DFT results

| Compound | Case | Functional | Remark | μ_W in the PAW sphere at defect charge state q = -1 [μ_B] |
|---|---|---|---|---|
| zircon-type ZrSiO4 | W_Zr | DFT-r2SCAN | the spin is unsure | 0.96 |